DFT results

YHOS (space group P21/m, no. 11), (010) slab, 7.7 Å thick film
functional: MACE-MPA-0 (machine-learned potential)
surface formation energy: 0.7 J m⁻²

BaSr2Ca4 (space group P3m1, no. 156)
functional: r2SCAN
formation enthalpy: 0.0 eV per atom